Task: estimate the r2SCAN result for BaMnPtO6 in P312.
Answer: in-plane (ab) electron effective mass 1.3 m_e